Computed values

At the PBEsol level, rhombohedral InAgSeTe in R3m, No. 160 (+1.2% biaxial strain in the (0001) plane) shows a volume of 30.6 Å³ per atom. According to HSE06, orthorhombic ordered PbSe0.5S1.5 in Pmc2_1, No. 26 has a volume of 24.5 Å³ per atom. At the MACE-MPA-0 (machine-learned potential) level, rhombohedral LuKO2 in R-3m, No. 166 shows a volume of 15.6 Å³ per atom. At the HSE06 level, KCO2H in Cmcm shows a volume of 14.3 Å³ per atom.